Computed values

Rb2ZnSiO4 (space group I-4) / r2SCAN+rVV10 / formation energy per atom: -2.35 eV/atom
Ba2Mg4Cu6Si3 (space group R-3m) / DFT (r2SCAN) / formation energy per atom: -0.23 eV/atom
WSeS (space group P-3m1) / HSE06+D3 / formation energy per atom: -0.76 eV/atom
CuCsS (space group Cmcm) / rev-vdW-DF2 / formation energy per atom: -0.82 eV/atom
BaSr(O2)2 (space group P4/mmm) / DFT (r2SCAN) / formation energy per atom: -2.05 eV/atom
Li47TcO23N (space group Pm) / DFT (r2SCAN) / formation energy per atom: -1.74 eV/atom
Ni3GeV4O16 (space group P-1) / r2SCAN+U / formation energy per atom: -1.87 eV/atom
Zn3Au3Pt10 (space group Pmma) / DFT (r2SCAN) / formation energy per atom: -0.26 eV/atom
V2CrAlO6 (space group R3) / hybrid DFT (HSE06) / formation energy per atom: -2.74 eV/atom
zincblende GaN (space group F-43m) / HSE06+D3 / formation energy per atom: -0.65 eV/atom; vs measured: GaN (P63mc): formation enthalpy -37.7 kcal/mol (standard heat of formation extracted from N2 equilibrium pressure curve, equilibrium N2 pressure)
Mo12TiZr5O47Se (space group Cm) / r2SCAN+rVV10 / formation energy per atom: -2.47 eV/atom
Ti3O3N (space group Pm-3m) / r2SCAN+rVV10 / formation energy per atom: -2.89 eV/atom
Zn2SeS (space group Pna21) / DFT (r2SCAN) / formation energy per atom: -0.91 eV/atom
Ru2Ba5O9I2 (space group P63/mmc) / r2SCAN+rVV10 / formation energy per atom: -2.32 eV/atom
CuPdBa (space group P63/mmc) / r2SCAN+rVV10 / formation energy per atom: -0.30 eV/atom
Ag8GeS6 (space group Pna21) / hybrid DFT (HSE06) / formation energy per atom: -0.24 eV/atom; vs measured: formation enthalpy -310 kJ/mol (298 K, EMF)
reidite-type HfSiO4 / DFT (r2SCAN) / formation energy per atom: -3.38 eV/atom; vs measured: HfSiO4 (hafnon (zircon structure), I41/amd): formation enthalpy -2050.6 kJ/mol, or -3.5422 eV/atom (298 K, drop solution calorimetry)
Hf3TaC4 (space group C2/m) / DFT (r2SCAN) / formation energy per atom: -1.02 eV/atom
Fe16MgSr16Ba7N32 (space group P1) / DFT (r2SCAN) / formation energy per atom: -0.65 eV/atom
Ti7C5As4 (space group R-3m) / DFT (r2SCAN) / formation energy per atom: -0.82 eV/atom
MgTcSi62 (space group R3m) / DFT (r2SCAN) / formation energy per atom: 0.06 eV/atom
Co2BeO4 (space group Pnma) / r2SCAN+U / formation energy per atom: -1.74 eV/atom
ZnCo3B (space group Pm-3m) / DFT (r2SCAN) / formation energy per atom: 0.07 eV/atom
Sr4Ba3Ge13 (space group Cmcm) / DFT (r2SCAN) / formation energy per atom: -0.56 eV/atom